{"compound": "monoclinic O6 Sc3 Y1", "space_group": "P2_1/m, monoclinic", "method": "r2SCAN", "pressure derivative of the band gap [meV/GPa]": -5.5, "calculated V(dE_g/dV) [eV]": 0.99, "calculated direct band gap deformation potential ∂E_g,dir/∂ln V [eV]": 0.99, "bulk modulus −V(∂P/∂V) [GPa]": 181}
{"compound": "Sr6YFe(BO3)6", "space_group": "R-3", "method": "r²SCAN+U", "pressure derivative of the band gap [meV/GPa]": 14.4, "calculated V(dE_g/dV) [eV]": -1.24, "calculated direct band gap deformation potential ∂E_g,dir/∂ln V [eV]": -2.23, "slope of ln(magnetic moment) vs. ln(volume)": 0.01, "bulk modulus −V(∂P/∂V) [GPa]": 86.3}
{"compound": "cubic Cl6 H8 N2 Sn1", "space_group": "Fm-3m, cubic", "method": "r²SCAN+rVV10", "pressure derivative of the band gap [meV/GPa]": -109, "calculated V(dE_g/dV) [eV]": 1.85, "calculated direct band gap deformation potential ∂E_g,dir/∂ln V [eV]": 1.85, "bulk modulus −V(∂P/∂V) [GPa]": 17.0, "expt.": "bulk modulus 13.6 GPa (single crystal, 292 K, from single-crystal elastic constants)"}
{"compound": "monoclinic C7H7MgNO6", "space_group": "C2/c, monoclinic", "method": "r²SCAN+rVV10", "pressure derivative of the band gap [meV/GPa]": -52.6, "calculated V(dE_g/dV) [eV]": 1.20, "calculated direct band gap deformation potential ∂E_g,dir/∂ln V [eV]": 1.24, "bulk modulus −V(∂P/∂V) [GPa]": 22.7}
{"compound": "orthorhombic F4 Pd1", "space_group": "Fdd2, orthorhombic", "method": "r2SCAN", "pressure derivative of the band gap [meV/GPa]": 7.5, "calculated V(dE_g/dV) [eV]": -0.25, "calculated direct band gap deformation potential ∂E_g,dir/∂ln V [eV]": -0.49, "bulk modulus −V(∂P/∂V) [GPa]": 33.2}
{"compound": "Ag2In2GeS6", "space_group": "Cc", "method": "r2SCAN", "pressure derivative of the band gap [meV/GPa]": -26.6, "calculated V(dE_g/dV) [eV]": 0.97, "calculated direct band gap deformation potential ∂E_g,dir/∂ln V [eV]": 0.97, "bulk modulus −V(∂P/∂V) [GPa]": 36.5}
{"compound": "monoclinic BaPt(CN)4·4H2O", "space_group": "C2/c, monoclinic", "method": "r²SCAN+rVV10", "pressure derivative of the band gap [meV/GPa]": -256, "calculated V(dE_g/dV) [eV]": 7.27, "calculated direct band gap deformation potential ∂E_g,dir/∂ln V [eV]": 7.27, "bulk modulus −V(∂P/∂V) [GPa]": 28.4}
{"compound": "BiAsS3", "space_group": "Pnma", "method": "r²SCAN+rVV10", "pressure derivative of the band gap [meV/GPa]": -5.9, "calculated V(dE_g/dV) [eV]": 0.30, "calculated direct band gap deformation potential ∂E_g,dir/∂ln V [eV]": 0.30, "bulk modulus −V(∂P/∂V) [GPa]": 50.4}
{"compound": "tetragonal Li1 Nd1 O4 Ti1", "space_group": "P4/nmm, tetragonal", "method": "r2SCAN", "remark": "4f levels left out", "pressure derivative of the band gap [meV/GPa]": 23.8, "calculated V(dE_g/dV) [eV]": -3.10, "calculated direct band gap deformation potential ∂E_g,dir/∂ln V [eV]": -3.03, "bulk modulus −V(∂P/∂V) [GPa]": 130}
{"compound": "CsNi(CN)2Cl", "space_group": "I4/mmm", "method": "r2SCAN", "pressure derivative of the band gap [meV/GPa]": -141, "calculated V(dE_g/dV) [eV]": 3.63, "calculated direct band gap deformation potential ∂E_g,dir/∂ln V [eV]": 2.97, "slope of ln(magnetic moment) vs. ln(volume)": 0.04, "bulk modulus −V(∂P/∂V) [GPa]": 25.7}
{"compound": "hexagonal In1 La1 O3", "space_group": "P6_3/mmc, hexagonal", "method": "r2SCAN", "pressure derivative of the band gap [meV/GPa]": 28.2, "calculated V(dE_g/dV) [eV]": -3.99, "calculated direct band gap deformation potential ∂E_g,dir/∂ln V [eV]": -5.68, "bulk modulus −V(∂P/∂V) [GPa]": 142}
{"compound": "BaCa2(PO4)2", "space_group": "R-3", "method": "r2SCAN", "pressure derivative of the band gap [meV/GPa]": 33.1, "calculated V(dE_g/dV) [eV]": -2.91, "calculated direct band gap deformation potential ∂E_g,dir/∂ln V [eV]": -2.56, "bulk modulus −V(∂P/∂V) [GPa]": 88.1}